DFT results

## acetylacetone (enol) adsorbed on bare Ir(111), coverage 0.98 per nm², intact
rev-vdW-DF2 results
min. d(O–Ir), adsorbate O to surface Ir: 2.05 angstrom